First-principles data

crystal; system; functional; result
N2 on Ir(111) with 2.5 Me-amd nm⁻² preadsorbed; 1.61 nm² cell, Me-amd: N,N'-dimethylacetamidinate; rev-vdW-DF2; "Bader net charge Q_ads -0.31 e; Δφ on adsorption 0.07 eV; wavenumber of the stiffest harmonic adsorbate mode 2063 1/cm"
cyclic adsorbate cyclo[CCHCH(O)CHCH] on a Rh(100) slab; -; rev-vdW-DF2; "Bader net charge Q_ads -0.77 e; adsorption-induced work function change at a coverage of one adsorbate per 1.16 nm² -0.55 eV; wavenumber of the stiffest harmonic adsorbate mode 3072 1/cm"